| Formula | Symmetry | System | Functional | Remark | Principal ¹¹⁹Sn hyperfine coupling constant of smallest magnitude [MHz] | A(¹¹⁹Sn) principal value (middle in magnitude) [MHz] | tin-119 hyperfine tensor eigenvalue with the largest absolute value [MHz] |
|---|---|---|---|---|---|---|---|
| rutile O$_{2}$Sn | P4$_{2}$/mnm | defect pair of a tantalum substitutional on tin and a vacancy on the tin sublattice, charge -2, spin 1/2, about C1 symmetry, nucleus: Sn with 6 O at 2.02 to 2.08 Å, 2.07 Å from the atom with the most spin | hybrid DFT (HSE06) | the isotropic part lacks core polarization | 231 | 239 | 251 |